formula  symmetry  system  method  remark  result
LaNdThAl6  P-3m1  -  DFT (r2SCAN)  -  calculated density 5.71 g/cm^3; energy relative to competing phases 25 meV per atom; density of states at the Fermi energy 0.50 per eV per atom
Ga1 O6 Sc1 Sr3  R-3c  -  DFT (r2SCAN)  -  calculated density 5.29 g/cm^3; energy relative to competing phases 19 meV per atom; cohesive energy 5.70 eV per atom
Si(NH)–O–Si dimer terminated by H3C on the left and H on the right  -  -  DFT (PBE)  -  ΔE(strain + steric) 1.08 eV per dimer
ZrO2: monoclinic ZrO2 with 1 Cl, 1 Nb and 1 O added, and 1 Zr removed, structure 30669a  -  -  DFT (r2SCAN)  -  energy change from the start -1.08 eV
N5 Ta4  I4/m  (130) surface  r²SCAN+rVV10  -  surface formation energy 1.9 J m⁻²
K2ZnSi2O6  C2221  -  r²SCAN+U, scaled to measurement  -  photoluminescence (PL) emission energy of divalent manganese from r2SCAN with a Hubbard U correction 2.34 eV
O5 P1 Ta1  Cmcm  interstitial hydrogen (H_i)  r²SCAN, against HSE06's band edges  -  Hi donor level below the CBM 0.76 eV; defect acceptor level above the valence band edge 4.59 eV; trap depth of the deepest defect level, relative to the nearest band edge 0.76 eV
Al3 B1 C1  P6_3/mmc  (0001) surface  r²SCAN+rVV10  may be polar  surface formation energy 2.0 J m⁻²
Al1 Mg2 Rh2  I4/mmm  -  DFT (r2SCAN)  -  heat of formation -0.8 eV per atom
LiZnInO3  Imm2  -  hybrid DFT (HSE06)  -  computed energy gap 3.1 eV
Ac1 In1 Si1  P-6m2  (11-20) surface  DFT (r2SCAN)  -  surface formation energy 0.7 J m⁻²
PbMgCl6  C2  -  r²SCAN+rVV10  -  net magnetic moment μ 0.0 μB per atom
Cs2 O2 Sn1  P-1  (10-1) surface  r²SCAN+rVV10  -  surface formation energy 0.3 J m⁻²
α-VIr  Cmmm  (021) surface  r²SCAN+rVV10  -  surface formation energy 3.3 J m⁻²
SnSe doped to 10^17.5 cm⁻³ with lithium and grown at 400 °C with the anion chemical potential a fraction 1 of the way from the anion-poor to the anion-rich limit  -  -  VASP (PBEsol)  an upper limit  log10 of the compensating charge density in cm⁻³ 12
GdOSe  I4/mmm  -  DFT (r2SCAN)  -  E(lowest non-FM order) − E(FM) -4 meV per magnetic atom